Task: estimate the optB88-vdW//rev-vdW-DF2 result for the SiHCH₂CHCH₂* → SiCH₂CHCH₂* + H* step on the Si-terminated IrSi(011) slab (axes b < a < c) (remark: the same calculation in rev-vdW-DF2 missed its lab check).
Answer: activation barrier from the adsorbed reactant 0.41 eV

Task: estimate the LC-ωPBE-D3(BJ)/SMD//B3LYP-D4 result for H₂PO₄⁻ attack on a WO₂(OH)-OWO₂OH cluster representing WO₃ with W–O bond rupture in aqueous medium (3 additional explicit H₂O, etchant at 1 mol L⁻¹, path starting with binding of the new group at the metal center) (remark: this method missed its lab check; the metal has fewer neighbors than in many solids, so may react far more easily than its film; the metal may hold too few waters; ωB97M-V's barriers on metals are below measured ones; forms with a further bridge, which can be much lower, were left out).
Answer: Gibbs energy barrier at 25 °C (largest rise from the reactants or any minimum reached first) 44.0 kJ/mol and log10 of the Eyring rate per bond in s⁻¹ (25 °C, 1 mol/L of etchant) 5.1

Task: estimate the B2GP-PLYP-D3(BJ)//ωB97X-D3(BJ) result for the gas-phase dissociative electron attachment e⁻ + SiMe(OH) → Si(OH)⁻ + CH3 (remark: not checked against measurements).
Answer: thermochemical threshold energy at 0 K 2.73 eV

Q: What does rev-vdW-DF2 give for CH₃CH adsorbed on the Mo/N-terminated (001) surface of β-Mo₂N?
A: The net Bader charge on the adsorbate is -0.79 e, the work function change on adsorption (one adsorbate per 1.08 nm²) is -0.31 eV and the highest harmonic wavenumber of the adsorbate is 2963 cm-1.

Task: estimate the PBEsol ΔSCF on r2SCAN+rVV10 geometries result for a surface O atom (bonded to 3 Hf, and to Si of the adsorbate; 1.0 Å below the adsorbate-free surface's top heavy atom) beside intact adsorbed SiH2(NHtBu)2 on hydroxylated monoclinic HfO₂ (1̄11) facet with 2.3 terminal OH and 2.3 μ-OH groups per nm² (adsorbed at an areal density of 0.76/nm²) (remark: its lab check passed, but had no case like this).
Answer: core-level O 1s binding energy (from the vacuum level of the adsorbate-free surface, calibrated to one measured line) 536.09 eV and core-level O 1s binding-energy shift (relative to the substrate's own line) 0.75 eV

Task: estimate the r2SCAN+rVV10 result for initially bare Mo(110), after adsorbing 7.2 H per nm² (0.84 nm² cell).
Answer: mean Bader charge before the modification (surface Mo bonded to 2 H of the added atoms) -0.07 e, mean Bader charge after the modification (surface Mo bonded to 2 H of the added atoms) 0.24 e, mean length of the intact back bonds to Mo before the modification (surface Mo bonded to 2 H of the added atoms) 2.695 Å and mean length of the intact back bonds to Mo after the modification (surface Mo bonded to 2 H of the added atoms) 2.713 Å

Task: estimate the r2SCAN+rVV10 result for CH₃F adsorbed on H-terminated Si(111), with one H on each top Si atom (molecular adsorption, coverage 0.87 nm⁻²) (remark: not checked against measurements).
Answer: adsorption energy (negative if bound) -0.15 eV

Task: estimate the ωB97M-V/SMD//B3LYP-D4 result for the second transition state in the aqueous cleavage of the Al-O bond of Al(OH)2(H2O)-OSi(OH)3 (a cluster model of a silicate of Al) by HBr (3 further explicit waters, etchant at 1 mol/L, its parts already together, a path on which the metal first binds the new group; at this point: Al-O breaks).
Answer: Al-O Wiberg bond order (bond to the leaving group) 0.15, intrinsic atomic orbital charge on the central Al 1.34 e and intrinsic atomic orbital charge on the leaving O -0.87 e

Q: What does BEEF-vdW on rescaled rev-vdW-DF2 geometries give for carbon replacing one titanium atom 1.3 Å below the silicon-terminated (021) face of C49-TiSi₂ (axes a < c < b, C relaxes off the site) (remark: the same calculation in rev-vdW-DF2 missed its lab check on pure metals; the real surface would probably be partly covered by its own adatoms)?
A: The substitution energy (C taken from gaseous CH4 minus 2 H2, Ti returned to solid Ti) is 4.79 eV and the segregation energy (from the like site 4.5 Å deep, negative if this site is favored) is -0.89 eV.

Task: estimate the r2SCAN result for polar orthorhombic (Pca21) HfO2 with uncompensated vacancies on 4.69% of the O sites (stress-free, Hf32O61 cell, uniform polarization reversal with the polar and spacer layers swapping roles) (remark: the same calculation in r2SCAN+rVV10 missed its lab check; real films switch at far lower fields).
Answer: intrinsic coercive field from the path's steepest slope (forward) 18.5 MV/cm and intrinsic coercive field from the path's steepest slope (backward) 12.4 MV/cm

Q: What does r2SCAN give for SnO₂ (P42/mnm) with a substitutional hydrogen concentration of 1.7×10²¹ cm⁻³ (3.12% of the oxygen positions) (non-SOC calculation, ordered array of neutral impurities, host at its undoped r2SCAN lattice constants) (remark: the same calculation in HSE06 missed its lab check)?
A: The calculated change in the band gap (undoped host with as many electrons in jellium) is -0.012 eV, the rise of the absorption edge (undoped host with as many electrons in jellium) is 1.813 eV, the optical effective mass (undoped host with as many electrons in jellium) is 0.453 m_e and the unscreened plasma energy (undoped host with as many electrons in jellium) is 2.29 eV.

Task: estimate the LAK on r2SCAN geometries result for an O atom (bonded to 1 In, 1 Ga and 1 Zn; 3.28 Å from the defect) at interstitial H (charge -1; as H on metal; nearest metals In at 1.8 Å, Zn at 2.7 Å, Zn at 2.7 Å, Ga at 2.9 Å and Ga at 3.3 Å) in amorphous InGaZnO4 of low density (5.24 g/cm³) (remark: such values missed their lab check; a learned potential made the glass; usually not the lowest form at this charge).
Answer: quadrupole coupling C_Q of ¹⁷O 4.70 MHz

Task: estimate the r2SCAN ΔSCF on HSE06 geometries result for a Si atom (bonded to 1 H at 1.46 Å and 3 O at 1.62 to 1.64 Å; bonded to the added H; 1.9 Å into the amorphous SiO2 from the interface) at a regular Si-Si bond with added H (charge 0; spin moment 1 μB; 0.5 Å into the Si from the interface) in a stack of SiO2 on Si(001) (model 3) (remark: atoms' shifts narrowly missed their lab check; one small model of the interface; the mean of any spin-split line; the passivant doesn't stay bonded at the defect; the named bond stays whole, and another breaks; the frozen core made Si's shifts 12% too large in test molecules; includes this model's interface dipole).
Answer: core-level Si 2p binding-energy shift (relative to the mean line inside the Si without the defect) 3.35 eV

Task: estimate the r2SCAN+rVV10 result for AlCl₃ on hydroxylated α-Al₂O₃(11̄02) (4.1 terminal OH, 4.1 bridging OH per nm²) (molecular adsorption, coverage 0.82 nm⁻²) (remark: not checked against measurements; partly dissociated, with a bond stretched by over 18%; a bond of the surface opens).
Answer: adsorption energy (against half a free Al2Cl6 molecule) -2.75 eV

Q: What does ωB97X-D3(BJ) give for the transition state of the gas-phase ligand exchange Co(CH2CHCH2)(CO)3 + AlH3 → CoH(CO)3 + AlH2(CH2CHCH2) (singlet path)?
A: The Co-C distance (breaking bond) is 2.06 Å, the Co-C Mayer bond order (breaking bond) is 0.97, the Al-H distance (breaking bond) is 1.63 Å, the Al-H Mayer bond order (breaking bond) is 0.80, the Co-H distance (forming bond) is 2.34 Å and the Co-H Mayer bond order (forming bond) is 0.10.

Q: What does r2SCAN + T-matrix and Boltzmann transport give for a Be-on-In substitution in bixbyite In₂O₃ (C2-symmetric In site, charge -1, Be relaxed off the site, no free-carrier scattering, 1e20 defects/cm³, 300 K, relaxation-time approximation) (remark: this method missed its lab check on dopants that give free carriers; the defect's scattering is probably a little low)?
A: The phonon frequency (below which 50% of the heat is carried) is 1.3 THz and the phonon mean free path (below which 50% of the heat is carried) is 110 nm.

Task: estimate the r2SCAN result for a Zn atom (bonded to 4 O; 3.63 Å from the defect) at an O vacancy (charge 0; the missing O was bonded to 3 Ga; nearest metals Ga at 1.6 Å, Ga at 1.7 Å, Ga at 2.4 Å, Ga at 2.8 Å and Zn at 3.1 Å) in amorphous oxide of Ga and Zn in the atomic ratio 2:1 (remark: not checked against measurements; a learned potential made the glass; includes a lasting rearrangement of the glass; with the core hole its sign may differ).
Answer: initial-state Zn 1s binding-energy shift (relative to its element's mean in the defect-free film) 0.49 eV and initial-state Zn 1s binding-energy shift (relative to the same atom without the defect) 0.02 eV

Task: estimate the ωB97M-V//r2SCAN+rVV10 result for SiHCl3 adsorbed on dried non-crystalline SiO₂ featuring exposed, strained Si sites and free OH groups at an areal density of 1.4 nm⁻² (surface cell area 1.45 nm²) (remark: not checked against measurements; one patch of a glass that a learned potential made; the slab has a lower form).
Answer: molecular adsorption energy (negative if bound) -0.63 eV

Q: What does r2SCAN+rVV10 give for an N atom (bonded to 2 H and N) of intact adsorbed N2H4 on clean CoSi₂(111) with the surface stacking sequence Si/Co/Si (adsorbed at an areal density of 0.91/nm²)?
A: The bond length N-H is 1.02 Å, the bond length N-N is 1.46 Å and the height above the adsorbate-free surface's top heavy atom is 2.6 Å.

Q: What does LC-ωPBE-D3(BJ)/SMD//B3LYP-D4 with no outer waters give for the aqueous equilibrium [Hg(H2O)6]²⁺ + C2H2N3⁻ ⇌ [Hg(C2H3N3)(OH)(H2O)]⁺ + 4 H2O (ligand, in any protonation state: 1,2,4-triazole) (remark: the same calculation in ωB97M-V/SMD missed its lab check; the method's mean absolute error on like measurements is 8.8 log units)?
A: The log10 of the binding constant at 25 °C is 27.2.

Task: estimate the r2SCAN+rVV10//rev-vdW-DF2 result for the elementary step RhI₃* → RhI₂* + I* on the Si-terminated (011) surface of MnP-type RhSi (axes b < a < c) (remark: this method puts whole depositions too far uphill).
Answer: reaction energy (each species adsorbed separately) -0.42 eV

Task: estimate the r2SCAN result for Ce-doped polar orthorhombic Hf₀.₅Zr₀.₅O₂ (Pca2₁) with Ce on 6.25% of cation sites ((001) thin film, in-plane biaxial strain -3%, one Hf₁₅Zr₁₅Ce₂O₆₄ quasirandom supercell, homogeneous ferroelectric switching with the path passing through the tetragonal polymorph) (remark: not checked against measurements).
Answer: switching barrier 53.7 meV per formula unit, energy of the reversed state relative to the start, with the dopants left in place 2.7 meV per formula unit and spontaneous polarization (half the charge switched along c) 59.1 μC/cm²

Task: estimate the r2SCAN on HSE06 geometries result for O on N's site next to a vacancy of N in wurtzite AlN (space group P63mc) (charge +1, spin 1/2, about Cs symmetry, nucleus: Al with 3 N at 1.87 to 1.90 Å, 3.1 Å from the atom with the most spin, mean of 2 alike) (remark: the isotropic part lacks core polarization).
Answer: isotropic ²⁷Al hyperfine coupling a 154 MHz and axial ²⁷Al hyperfine coupling b (A∥ = a + 2b) 13.1 MHz

Task: estimate the LDA result for wurtzite AlN with Zn on 8.33% of the cation sites and Si on 8.33% of the cation sites ((0001) film at -1% biaxial strain, one quasi-random Al40Zn4Si4N48 cell, single domain) (remark: the same calculation in r2SCAN+rVV10 missed its lab check).
Answer: piezoelectric constant d33,f of a clamped film (along its normal) 3.41 pm/V

Task: estimate the ωB97M-V/SMD//B3LYP-D4 with no outer waters result for the aqueous conversion of [Pt(C3H2O4)(H2O)2] (square planar, singlet, ligand bound by 2 carboxyl O) to [Pt(C3H3O4)(OH)(H2O)2] (square planar, singlet, ligand bound by 1 carboxyl O, protonated at carboxyl O) (balanced by liquid water; ligand, in any protonation state: malonate) (remark: not checked against measurements; a structure keeps a stray imaginary mode).
Answer: standard Gibbs energy change at 25 °C 32.4 kJ/mol

Task: estimate the HSE06 on r2SCAN geometries result for an O atom (bonded to 1 In and 3 Zn at 1.95 to 2.29 Å) in amorphous In-Zn oxide (In:Zn = 2:1) (defect-free, quenched sample 2) (remark: such values missed their lab check; a learned potential made the glass).
Answer: quadrupole coupling C_Q of ¹⁷O -2.63 MHz

Task: estimate the r2SCAN+rVV10 result for wurtzite GaN with Ge on 12.5% of the cation sites and compensating vacancies on 4.17% of the cation sites (stress-free, one quasi-random Ga40Ge6N48 cell, uniform polarization reversal through the layered hexagonal structure) (remark: not checked against measurements).
Answer: switching barrier 424.0 meV per formula unit, energy of the reversed state relative to the start, with the dopants left in place 8.5 meV per formula unit and spontaneous polarization (half the charge switched along c) 134.8 μC/cm²

Task: estimate the r2SCAN-D4//ωB97X-D3(BJ) result for the gas-phase dissociative ionization e⁻ + AlMe2(OiPr) → AlMe(OiPr) + CH3⁺ + 2 e⁻ (remark: not checked against measurements).
Answer: thermochemical threshold energy at 0 K 13.40 eV

Task: estimate the CCSD(T)//ωB97X-D3(BJ) result for the gas-phase dissociation CuI2 → CuI + I (remark: not checked against measurements).
Answer: bond dissociation energy at 0 K 1.50 eV

Task: estimate the RPBE result for regular Hf-O bond near the a-HfO₂/a-InGaZn₄O₇ interface (0.9 Å into the amorphous HfO2 from interface 1, total charge 0, reaction: Hf-O + H2 → Hf-H + H-O) (remark: one path at one site in one model; an end point may not be fully relaxed; the path dips below its start; not checked against measurements).
Answer: reaction energy (final less initial state) -0.21 eV

Task: estimate the DD-RSH-CAM result for Cl on Sb's site in zinc-blende GaSb (space group F-43m).
Answer: distance from the Cl atom to its nearest neighbour, Ga (charge -2) 2.43 Å and displacement of the Cl atom from the lattice site (charge -2) 1.55 Å

Q: What does r2SCAN + Boltzmann transport with a constant relaxation time give for rhombohedral Pd4 Zr3 (space group R3̄) (at the r2SCAN equilibrium geometry) (remark: this method missed its lab check on Hall coefficients for a constant mean free path; a component's sign depends on the scattering that is assumed)?
A: The ordinary weak-field Hall coefficient at 295 K (negative if electron-like) (field along a) is 3.05 ×10⁻¹⁰ m³/C, the ordinary weak-field Hall coefficient at 295 K (negative if electron-like) (field along c) is -2.23 ×10⁻¹⁰ m³/C and the ordinary weak-field Hall coefficient at 295 K (negative if electron-like) (averaged over directions) is 1.29 ×10⁻¹⁰ m³/C.